DFT results

DFT-PBEsol run on orthorhombic Hf₅ZrRu₆ intermetallic [Cmmm], neutral vacant Hf site (Vac_{Hf}) (site 1 of 3), 36-atom supercell finished: electronic DOS in a window of about ±0.4 eV centered on the Fermi energy = 0.308 states/eV per atom
DFT (r2SCAN) run on 211 MAX phase Nb₂AlC, Ca at the Nb position (Ca_{Nb}), Ca doping level: 6.25% finished: electronic DOS in a window of about ±0.4 eV centered on the Fermi energy = 0.341 states/eV per atom
WC run on Sr3Mg2Au4Ga2 [P-3m1], neutral Sr vacancy (12-fold site), 33-atom cell finished: electronic DOS in a window of about ±0.4 eV centered on the Fermi energy = 0.497 states/eV per atom
r2SCAN+rVV10 run on hexagonal ruthenium iodide RuI₃ [P6₃/mcm], Co at the Ru position (Co_{Ru}), on 1 of 6 sublattice sites (remark: doubtful: the cells may be in different spin or electronic states, so their differences needn't come from the stated change) finished: electronic DOS in a window of about ±0.4 eV centered on the Fermi energy = 0.580 states/eV per atom
r2SCAN+rVV10 run on orthorhombic chromium carbide Cr₃C₂ [Cmcm], Si at the C position (Si_{C}) (6-fold site), on 1 of 12 sublattice sites finished: electronic DOS in a window of about ±0.4 eV centered on the Fermi energy = 0.776 states/eV per atom
optB88-vdW run on tetragonal barium titanium oxide Ba₂Ti₂O₅ [P4/mmm] finished: electronic DOS in a window of about ±0.4 eV centered on the Fermi energy = 0.391 states/eV per atom
DFT (r2SCAN) run on tetragonal LaCo₂BP [I4mm], neutral B-on-P antisite defect (B_{P}), 25-atom supercell finished: electronic DOS in a window of about ±0.4 eV centered on the Fermi energy = 0.565 states/eV per atom
DFT-PBEsol run on monoclinic Y₄GaTeSe₂ [P2/m] finished: electronic DOS in a window of about ±0.4 eV centered on the Fermi energy = 0.396 states/eV per atom
DFT (r2SCAN) run on rhombohedral Nb₄Ru intermetallic [R-3m] finished: electronic DOS in a window of about ±0.4 eV centered on the Fermi energy = 0.650 states/eV per atom
vdW-DF2 run on tetragonal Ti₆RuCu₅ intermetallic [P4mm], neutral vacant Ti site (Vac_{Ti}) (site 6 of 6), 48-atom supercell finished: electronic DOS in a window of about ±0.4 eV centered on the Fermi energy = 0.736 states/eV per atom
DFT (r2SCAN) run on TiTa4Mo [P-1] finished: electronic DOS in a window of about ±0.4 eV centered on the Fermi energy = 1.085 states/eV per atom
optB86b-vdW run on trigonal AuCuIn₂Sn₄ intermetallic [P3m1] finished: electronic DOS in a window of about ±0.4 eV centered on the Fermi energy = 0.475 states/eV per atom